Calculated properties

Compound, Space group, Functional, Bulk modulus B_0 [GPa]
triclinic Cs2Ta(O2)F5, "P1, No. 1", r2SCAN+rVV10, 26
cubic Sr3SbBr3, "I4132, No. 214", r2SCAN+rVV10, 20